Task: estimate the LC-ωPBE-D3(BJ)/SMD//B3LYP-D4 result for the acid hydrolysis of the Si–C bond in SiF3-CH2CH2SiH3 (a cluster model of SiC or SiCO) by H3O⁺ in aqueous solution (3 additional explicit water molecules, 1 M etchant, associative mechanism) (remark: this method missed its lab check; in ωB97M-V/SMD it lies below a neighboring minimum, so is no barrier from that side; probably too high, as the hydronium must stay beside the bond).
Answer: Gibbs free energy change at 25 °C from the separated reactants to transition state 1 (Si-O bond-forming step) 65.3 kJ/mol

Task: estimate the r2SCAN+rVV10 result for polar orthorhombic (Pca21) HfO2 with La on 3.12% of the cation sites and P on 3.12% of the cation sites (stress-free, one quasi-random Hf30LaPO64 cell) (remark: not checked against measurements).
Answer: average high-frequency dielectric constant ε∞ 4.66

Task: estimate the rev-vdW-DF2//r2SCAN+rVV10 result for the ligand transfer Cl* + HBr → Br* + HCl, which hands Br to a top Ni atom (originally bonded to 5 Cl) on NiCl2(10-14) slab (1.44 nm² supercell) (remark: r2SCAN+rVV10 missed its lab check on barriers; includes a rearrangement after desorption; the saddle may be that of another motion).
Answer: effective activation energy Ea,eff (largest uphill climb from any state to a later one, desorption included) 1.15 eV

Task: estimate the r2SCAN+rVV10 result for Na-doped KTaO3 perovskite (4 Na replacing K per 8 f.u.) (one quasi-random cell, stress-free, space group Pmm2) (remark: not checked against measurements; functionals give different space groups).
Answer: maximum oxygen offset with respect to its site in the ideal structure 0.22 angstrom